DFT results

r²SCAN gives Y,Sc-codoped polar orthorhombic (Pca2_1) ZrO<sub>2</sub> with Y on 6.25% and Sc on 6.25% of the cation sites and compensating vacancies on 3.12% of the O sites (zero stress, one Zr<sub>28</sub>Y<sub>2</sub>Sc<sub>2</sub>O<sub>62</sub> SQS supercell, coherent switching, oxygen moving across the cation planes, Pbcm pathway) (remark: not checked against measurements; a more distorted form of the stress-free polar phase is lower) a ferroelectric switching energy barrier of 151.8 meV per formula unit, a ΔE(reversed − initial), same dopant site occupancy of -1.4 meV per formula unit and a spontaneous polarization P<sub>s</sub> (half the switched charge along c) of 71.0 μC/cm2.